First-principles data

r²SCAN+rVV10 run on iridium (111) on top of KNdTe2 (0001) (remark: this method failed a lab check: work of separation) finished: work of separation = 0.482 J/m2
HSE06 with r²SCAN's spin-orbit shift run on 2D heterostructure cadmium bromide/MoSi2N4 finished: calculated band gap E_g of MoSi2N4 = 2.40 eV, calculated band gap E_g of CdBr2 = 4.38 eV
r²SCAN+rVV10 run on calcium (111) coating on titanium nitride (001) finished: work of separation = 1.14 J/m2, work of adhesion W_ad (at most 2γ_metal) = 1.12 J/m2, Young contact angle θ_Y = 0 deg, interfacial separation = 2.46 Å
r²SCAN+rVV10 run on cesium auride (110) on top of indium arsenide (110) finished: work of separation = 0.550 J/m2, minimum interfacial distance = 2.81 Å, interface dipole barrier = -2.01 eV
HSE06 with r²SCAN's spin-orbit shift run on 2D heterostructure molybdenum disulfide/ZrSSe finished: calculated band gap E_g of ZrSSe = 1.38 eV, calculated band gap E_g of MoS2 = 2.07 eV
r²SCAN+rVV10 with HSE06 band edges run on nickel (111) coating on barium oxide (001) finished: Φ_Bn = 1.33 eV
r²SCAN+rVV10 run on RbLaS2 (10-14) on top of CuPN2 (101) finished: work of separation = 1.67 J/m2, minimum interfacial distance = 2.17 Å, interface dipole barrier = -0.853 eV
r²SCAN+rVV10 run on tin (100) on top of diyttrium carbide (0001), lattice match 2 finished: work of separation = 2.48 J/m2, minimum interfacial distance = 3.12 Å, work function difference (Sn minus Y2C) = 0.0587 eV
r²SCAN+rVV10 with HSE06 band edges run on aluminum nitride (10-10) covered by trigonal silica (10-10), lattice match 2 finished: valence-band edge of SiO2 above that of AlN = -2.17 eV, conduction-band edge of SiO2 above that of AlN = 0.0531 eV
r²SCAN+rVV10 with HSE06 band edges run on tin (110) on silica (100) (I-42d) (remark: this method failed a lab check: a barrier's change between two metals on one substrate) finished: Φ_Bn = 2.96 eV, Φ_Bp = 4.86 eV
r²SCAN+rVV10 run on monolayer WSi2N4 on ZrSiS finished: work of separation without relaxation = 0.313 J/m2, interfacial spacing = 3.27 Å, contact work function = 4.84 eV, vacuum level (VL) shift due to the added sheet = -0.0860 eV
DFT-r2SCAN run on Cu2InGaTe4 (I-4) finished: magnetic moment per atom = 0.00 Bohr magnetons per atom